First-principles data

r²SCAN gives Co3FeZr2 (R-3m) a largest atomic moment of 2.63 μB, a magnetisation of 0.71 T, a size of the spin polarisation at Fermi level of 7 % and a lead of parallel spins over the best other order of 21 meV per magnetic atom.